DFT results

Crystal  Space group  Functional  Result
MnRhO4  P21  rVV10  crystal density 5.403 g/cm³; mean nearest-neighbour (NN) spacing 1.942 Å; length of lattice vector a 2.987 Å; cell parameter along the b axis 8.775 Å; unit cell dimension c 5.203 Å; lattice parameter β (conventional cell) 90.29 deg
CaRh2Sn7  I4/mmm  DFT-r2SCAN  crystal density 7.669 g/cm³; mean nearest-neighbour (NN) spacing 2.852 Å; length of lattice vector a 4.593 Å; unit cell dimension c 22.11 Å; average distance from the Rh site to its 8 nearest neighbors 2.766 Å
Ti3S4Se2  P3m1  r2SCAN+D3(BJ)  crystal density 3.839 g/cm³; mean nearest-neighbour (NN) spacing 2.479 Å; length of lattice vector a 3.378 Å; unit cell dimension c 18.81 Å; average distance from the Ti site to its 6 nearest neighbors 2.480 Å
BaLuCuNiO5  P4mm  DFT-r2SCAN  crystal density 7.928 g/cm³; mean nearest-neighbour (NN) spacing 2.057 Å; length of lattice vector a 3.822 Å; unit cell dimension c 7.376 Å; average distance from the Ni site to its 5 nearest neighbors 1.930 Å